Computed values

ferroelectric orthorhombic hafnium(IV) oxide, complex of a Mg-for-Hf substitution and a Si-for-Hf substitution, charge -2, C1 symmetry, local vibrational mode: the highest of 2, mainly a stretch of O-Si
functional: r²SCAN
remark: its lab check passed, but had no case like this; the structure may be metastable in r2SCAN
harmonic wavenumber: 843 cm-1
harmonic wavenumber (³⁰Si in place of ²⁸Si at the defect's Si): 838 cm-1
harmonic wavenumber (¹⁸O in place of ¹⁶O at an O 1.68 Å from the defect's Si): 812 cm-1

Hf–O bond cleavage by HCl in the hafnium silicate cluster model Hf(OH)3-OSi(OH)3 in aqueous solution, reactants plus 3 explicit H2O, preformed etchant complex conc. 1 M, incoming group attaches to the metal first
functional: LC-ωPBE-D3(BJ)/SMD//B3LYP-D4
remark: this method missed its lab check; includes the metal's uptake of water; the metal may hold too few waters; forms with a further bridge, which can be much lower, were left out
Gibbs energy of the first transition state relative to the separated reactants (Hf-Cl forms, 25 °C): -44.5 kJ/mol
Gibbs energy of the third transition state relative to the separated reactants (Hf-O breaks, 25 °C): -14.7 kJ/mol